ordered BeGe0.5Si0.5P2 (I-4); PBEsol-1/2; offset of the smallest direct gap above the band gap calculated with PBEsol-1/2: 0.69 eV